DFT results

Compound & Symmetry & Functional & Electron mass (along b) [m_e] & Electron mass (along c) [m_e] & Electron mass (along a) [m_e] \\
\hline
(SCl$_{3}$)(AsF$_{6}$) & P2$_{1}$2$_{1}$2$_{1}$ & r²SCAN+rVV10 & 16 & 24 & 37 \\